{"compound": "Cu2Al2TeS3", "space_group": "C2, No. 5", "system": "(11-1) surface, CuAlTeS termination above Cu, from the bulk band edges", "method": "hybrid DFT (HSE06)", "electron affinity [eV]": 3.79}
{"compound": "InAlSb2", "space_group": "I-42d, No. 122", "system": "vacancy on the In sublattice (V_In)", "method": "r2SCAN+rVV10 with HSE06 band edges", "unpaired electrons (charge -2)": 1, "unpaired electrons (charge -3)": 0.00}